PBE0@PBE gives GaP (space group R-3m) a computed band gap of 2.07 eV. In the lab, GaP (phase not stated) shows a band gap of 2.26 eV (indirect, approximate).
DFT (PBEsol) predicts that ordered Sn₀.₄Si₀.₆C (space group R3m) ((101̄0) plane strained biaxially by +1%) has a computed smallest direct gap of 2.145 eV.
DFT (PBEsol) predicts that Zn₆AuNi₅ (space group Pmmm) ((100) plane strained biaxially by +3%) has a computed band gap of 0.00 eV.
DFT (PBEsol) gives cubic perovskite PbSnO3 (space group Pm-3m) (at 4 GPa) a lattice constant a of 4.035 Å, a density of 9.448 g/cm³, a mean distance to the nearest neighbour of 2.185 Å, a shortest distance from Sn to its first shell of neighbours of 2.018 Å, a longest distance from Sn to its first shell of neighbours of 2.018 Å and a change in volume of -2.264 %. Experimentally, PbSnO3 (phase not stated) at ambient pressure has a density of 8.1 g/cm³.